Calculated properties

AgZnF3 [Cmcm], at 16 GPa
functional: revPBE+D3(BJ)
calculated smallest valence-to-conduction band gap at the same k-point: 1.546 eV

PtSnS4 [P-3m1]
functional: LDA
calculated smallest valence-to-conduction band gap at the same k-point: 1.158 eV